Compound & Symmetry & Functional & Result \\
\hline
Ba6Sr7Hg(O2)14 & P-1, No. 2 & r2SCAN & volume 15.6 Å³ per atom \\
Ti8Al4CN3 (10-10) & P-3m1, No. 164 & r2SCAN & surface energy 1.91 J/m² \\
KV2Mo2O8(AsO4) & P1, No. 1 & HSE06 & computed band gap 2.73 eV \\
spinel Lu2MgS4 & - & r2SCAN & shear modulus 29 GPa; Young's modulus 76 GPa \\